compound & space group & case & theory & remark & hole mass (harmonic mean over directions) [m_e] \\
\hline
BaSrHfTiO₆ & P4/nmm, #129 & - & GGA-PBE & doubtful & 1.336 \\
calcite-type indium orthoborate & - & - & DFT-LDA & - & 1.518 \\
Zn₂SnGeN₄ & Pc, #7 & under uniaxial strain of -0.75% in the [001] direction & DFT-LDA & doubtful: the differences between the cells may be largely numerical noise or rounding & 0.297 \\
Ga₂TeSe & P-6m2, #187 & - & PBEsol+D3(BJ) & doubtful: the gap is so narrow that the bands may be inverted & 0.078 \\